r2SCAN on r2SCAN+rVV10 geometries run on monoclinic HfO₂(1̄11) hydroxylated to 2.3 bridged and 2.3 terminal OH groups/nm², surface O atom (bonded to 2 Hf, and to Al of the adsorbate; 0.7 Å below the adsorbate-free surface's top heavy atom) beside the adsorbed product of the step O-H* + AlEt3 → O-AlEt2* + C2H6, adsorbed at an areal density of 0.76/nm² (remark: the product may have lower forms) finished: Bader charge of O (ground state) = -1.43 e, Bader charge of O (with the core hole, counting its charge) = -0.85 e